DFT results

| Formula | Symmetry | Case | Theory | Energy of formation [eV] |
|---|---|---|---|---|
| PbSi2C3 | P63mc | neutral C vacancy (next to 4 Si), 36-atom cell, from the pure elements | SevenNet-0+D3(BJ) (machine-learned potential) | 2.08 |